r²SCAN+rVV10 run on AlAs3Th4 (P2/c) finished: mass density = 8.84 g/cm^3, crystal binding energy relative to isolated atoms = 5.95 eV/atom, DOS at the Fermi level = 0.47 per eV per atom
DFT (r2SCAN) run on ZnC5PO3NH6Cl2 (P2_1/c) finished: ion-clamped dielectric constant (r²SCAN) = 2.65